DFT results

Formula, Space group, Method, Calculated smallest direct gap [eV]
Li2OsF5, I422, r2SCAN meta-GGA, 0.90
RbNa5As2, P-3m1, HSE06 hybrid DFT, 0.31
FeZrF6, C2/m, HSE06 hybrid DFT, 3.83
BaCdSb2, Imm2, HSE06 hybrid DFT, 0.49